We ran SCAN on CdInPS in R3m, no. 160 and found that its calculated band gap is 1.10 eV.